First-principles data

PET-OMat-S (machine-learned potential) predicts that HfZrCoNi in No. 38 (-2% biaxial strain in the (001) plane) (remark: without LO-TO splitting) has a top zone-centre optical mode of 222 cm⁻¹. PBEsol predicts that Pt5SiAs in No. 123 (remark: without LO-TO splitting) has a top zone-centre optical mode of 240 cm⁻¹.